Computed values

Formula & Symmetry & Case & Method & Result \\
\hline
Fe4Ni & Fmmm & - & r2SCAN & density of states within about 0.2 eV of the Fermi level 0.705 states/eV per atom; spin polarisation near the Fermi level -63.59 %; largest spin moment on one atom 2.713 μB \\
Al₂BiLaO₆ & R32, rhombohedral & +1.5% (0001) biaxial strain & CHGNet 0.3.0+D3(BJ) (machine-learned potential) & volume 11.1 Å³/atom \\
InGa2Bi3 & P3m1 & +0.75% biaxial strain in the (10-10) plane & PBE & volume 36.0 Å³/atom \\
GeO₈Si₃ & C2, monoclinic & +2.4% (001) biaxial strain & SCAN & electron effective mass 0.60 m_e \\
BaCeNaO₆Sb & F-43m, cubic & uniaxial strain ε = -0.5% along [111] & PBEsol & energy relative to the unstrained cell 0.028 meV/atom; uniaxial stress, positive in tension -0.420 GPa \\
Cr₃Ga₂Nb₃ & Pmm2, orthorhombic & - & PET-OMat-S (machine-learned potential) & volume 15.1 Å³/atom \\
ClHLi₂ & R-3m, rhombohedral & uniaxial strain ε = +3% along [1-100] & GW (G0W0 from PBEsol) & calculated smallest direct gap 5.931 eV \\
Bi₂Br₃I₃ & - & two-dimensional crystal, uniaxial strain εyy = +2.4%, y in-plane and ⊥ shortest lattice vector & HSE06@PBE & calculated smallest direct gap 3.554 eV \\